{"formula": "SnGeO2", "case": "sheet", "xc": "PET-OMAD-S (machine-learned potential)", "remark": "doubtful: the cell and its end members may not have kept one structure", "mixing energy relative to isostructural SnO and GeO sheets [meV/atom]": -10.95}